Calculated properties

[r²SCAN] zinc-blende GaAs (F-43m), Sb migration by the interstitial mechanism, path: the lowest for long-range travel, charge +1 (remark: a rival form or path lies close; this method missed its lab check): pressure derivative of the migration barrier, dE_m/dP = -3.2 Å^3, rate of change of the diffusion barrier with equibiaxial tensile strain in the (001) plane, lowest value over orientations = 13 meV/%, highest slope of migration energy vs. tensile biaxial strain in the (001) plane among hop orientations = 22 meV/%, lowest (signed) strain coefficient of the migration energy among orientations, under uniaxial tension along [110] = -48 meV/%, (∂E_m/∂ε)_max over orientations, uniaxial stress along [110], tension positive = 69 meV/%
[r²SCAN] α-quartz germanium oxide, interstitial platinum diffusion, path: the lowest for long-range travel along one line, charge 0 (remark: a rival form or path lies close; energies and stresses disagree on it; not checked against measurements): pressure derivative of the migration barrier, dE_m/dP = 5.6 Å^3
[HSE06] cubic Sc2O3 (Ia-3), Cu migration by the interstitial mechanism, path: the lowest for long-range travel, charge +2 (remark: a rival form or path lies close; not checked against measurements): pressure derivative of the migration barrier, dE_m/dP = 2.1 Å^3
[PBEsol] Si2N2O (disilicon dinitride oxide) (Cmc21), interstitial carbon diffusion, path: the lowest for long-range travel along one line, charge -2 (remark: a rival form or path lies close; not checked against measurements): pressure derivative of the migration barrier, dE_m/dP = -4.1 Å^3, strain derivative of the migration barrier for biaxial strain in the (001) plane (tensile positive) = 107 meV/%, strain coefficient of the migration energy under uniaxial tension along [100] = 50 meV/%
[PBEsol] cuprite dicopper oxide, interstitial nickel diffusion, path: the lowest for long-range travel, charge +1 (remark: a rival form or path lies close; not checked against measurements): pressure derivative of the migration barrier, dE_m/dP = -6.9 Å^3
[PBEsol] zinc-blende ZnS (F-43m), interstitial indium diffusion, path: the lowest for long-range travel, charge +1 (remark: a rival form or path lies close; not checked against measurements): pressure derivative of the migration barrier, dE_m/dP = 4.2 Å^3, rate of change of the diffusion barrier with equibiaxial tensile strain in the (001) plane, lowest value over orientations = -21 meV/%, highest slope of migration energy vs. tensile biaxial strain in the (001) plane among hop orientations = -6 meV/%, lowest (signed) strain coefficient of the migration energy among orientations, under uniaxial tension along [110] = -59 meV/%, (∂E_m/∂ε)_max over orientations, uniaxial stress along [110], tension positive = 41 meV/%